Simulation summary

## Br-covered Al(100) at a coverage of 9.4 Br atoms/nm², starting from the clean surface, simulation cell with a 1.27 nm² cross-section parallel to the surface
r2SCAN+rVV10 results
remark: a rebuilt layer, which a real surface needn't reach; from a provisional projection
average Br–Al ICOHP of added Br bonded to 1 Al: -6.65 eV
⟨ICOBI⟩(Br–Al), added Br, CN_Al = 1: 0.95

## AlN(10-10) passivated by one OH on each outermost Al and one H on each outermost N, after replacing 1.1 OH per nm² by Br, simulation cell with a 0.93 nm² cross-section parallel to the surface
r2SCAN+rVV10 results
remark: from a provisional projection; the starting surface has a lower form
average Br–Al ICOHP of added Br bonded to 1 Al: -6.35 eV
⟨ICOBI⟩(Br–Al), added Br, CN_Al = 1: 0.82